Calculated properties

Formula & Symmetry & Case & Method & Remark & Result \\
\hline
tetragonal Ta$_{4}$N$_{3}$ & No. 139 & vacancy-mediated Ru diffusion, on the Ta site next to a vacancy of Ta, ordered alloy, rich-limit μ from the elements or from spontaneous vacancy formation, ignoring other compounds & r²SCAN & this method missed its lab check; diffusion in real samples may be far faster & Q with thermal equilibrium vacancies (Ta-rich limit) 3.86 eV; Q with thermal equilibrium vacancies (N-rich limit) 3.58 eV \\
interstitial H in amorphous In-Ga-Zn-O with an In:Ga:Zn atomic ratio of 2:1:3 & - & sample #1, 162 atoms & r²SCAN + transition-state theory & a learned potential made the glass; the activation energy is too high, to judge by measurements & log₁₀ D$_{q}$ (cm² s⁻¹), q = +1, at 100 °C -19.9; log₁₀ D$_{q}$ (cm² s⁻¹), q = +1, at 200 °C -16.1; log₁₀ D$_{q}$ (cm² s⁻¹), q = +1, at 300 °C -13.5; log₁₀ D$_{q}$ (cm² s⁻¹), q = +1, at 400 °C -11.8 \\
cubic Ir & No. 225 & interstitial F diffusion, in 1 bar HF + 1 bar H$_{2}$, dilute limit assumed, compound phases excluded & RPBE + harmonic transition-state theory on rescaled r²SCAN geometries and vibrations & not checked against measurements & base-10 logarithm of the permeability in atoms per meter per second at 100 °C -95.6; base-10 logarithm of the permeability in atoms per meter per second at 400 °C -44.9; base-10 logarithm of the permeability in atoms per meter per second at 800 °C -21.4 \\
amorphous InGaZnO4 (cooled at 3 K/ps) & - & O atom (bonded to 3 In; 2.63 Å from the defect) at an O vacancy holding two H (charge +2; as one H on metal and a hydroxyl; the missing O was bonded to 2 In and 1 Ga; nearest metals Ga at 1.9 Å, In at 2.0 Å, In at 2.3 Å, Ga at 3.3 Å and Zn at 3.6 Å) & r²SCAN & not checked against measurements; a learned potential made the glass; without the cell's charged background, about 0.2 eV higher per unit of positive charge; with the core hole its sign may differ & initial-state O 1s core-level binding energy shift relative to the O average in the defect-free film -0.78 eV; initial-state O 1s core-level shift (CLS) from the same atom's binding energy in the pristine structure -0.06 eV \\
4H-SiC(0001) with a full monolayer of hydrogen atop the surface silicon atoms & - & O atom (in OH; bonded to H, and to Si of the surface; accepting an H bond from O) of reacted O2 (split into 2 × OH (with H from the slab, on Si)), coverage = 1.02/nm2 & r²SCAN+rVV10 & other products may be lower & r(O-H) 0.96 Å; O–Si(surf) bond length 1.66 Å; H-bond distance as acceptor, measured to the H on the donor O 2.14 Å; height along the surface normal, measured from the adsorbate-free slab's topmost heavy atom 1.6 Å \\
Ru_4 on low-temperature (α) cristobalite SiO$_{2}$(101), 4.9 F·nm⁻² & - & not reacted with the substrate & HSE06+D3(BJ)//r²SCAN+rVV10 & the same calculation in r2SCAN+rVV10 missed its lab check; rests on an intact structure that is metastable against reacting with the surface; the flat form may be barely stable, or a saddle & energy of the heaped or upright form less the flat-lying form -0.11 eV \\
one Nb atom on a substrate-free 1T-ZrS$_{2}$ single layer with an isolated S vacancy in the upper atomic plane of S & - & - & r²SCAN+rVV10 & this method missed its lab check & E$_{ads}$ at the most favorable site, referenced to the isolated atom, positive for binding 5.41 eV; energy at the top of the pass-through barrier, relative to the atom far from the sheet -3.14 eV; most favourable site energy per Nb atom relative to bulk Nb 1.35 eV; transition-state energy of through-layer migration, bulk niobium as reference 3.62 eV; energy at the most stable site relative to an adatom on the pristine sheet -0.42 eV; transition-state energy for passing through the sheet, relative to an adatom on the pristine sheet 1.85 eV \\
gas-phase EI fragmentation SnCl$_{3}$(NiPr$_{2}$) + e⁻ → [SnCl$_{2}$(NiPr$_{2}$)]⁺ (ion–neutral complex) + Cl + 2e⁻ & - & - & ωB97M-V//ωB97X-D3(BJ) & not checked against measurements & thermochemical threshold at 0 K 8.97 eV \\